{"compound": "all-amorphous HfO₂-on-InGa₃Zn₂O₈ stack", "system": "added N atom (bonded to 1 N at 1.25 Å, 1 O at 1.25 Å and 1 Hf at 2.26 Å; 0.2 Å into the amorphous HfO2 from the interface) at an O vacancy with 2 N in place of 2 O beside it (charge +6; 0.5 Å into the amorphous InGa3Zn2O8 from the interface) in a stack", "method": "DFT-HSE06", "remark": "one small model of the interface; includes a wider rearrangement of the stack; an unsure alignment; atoms move off their sites; the defect has rebonded away from its first site", "IAO-derived net atomic charge q(N) in the ground state [e]": 0.23}
{"compound": "pseudomorphic Al₀.₂₅Ga₀.₇₅N/GaN(0001)", "system": "N atom (bonded to 1 Al at 1.89 Å and 3 Ga at 1.95 to 1.96 Å; 3.2 Å from the defect's centre; 1.0 Å into the Al0.25Ga0.75N from the interface at the Ga face (0001) of GaN) at an N vacancy (charge 0; spin moment 1 μB; 1.6 Å into the GaN from the interface at the Ga face (0001) of GaN) in a stack", "method": "DFT-HSE06", "remark": "one small model of the interface; the alloy is an ordered stand-in", "IAO-derived net atomic charge q(N) in the ground state [e]": -0.90}
{"compound": "nitrided SiO₂/4H-SiC (polar faces)", "system": "N atom (bonded to 3 Si at 1.80 to 1.81 Å; 3.2 Å from the defect's centre; 1.0 Å into the 4H-SiC from the interface at the C face (000-1) of 4H-SiC) at interstitial H (charge -1; 0.2 Å into the amorphous SiO2 from the interface at the C face (000-1) of 4H-SiC) in a stack", "method": "DFT-HSE06", "remark": "one small model of the interface; atoms move off their sites", "IAO-derived net atomic charge q(N) in the ground state [e]": -1.03}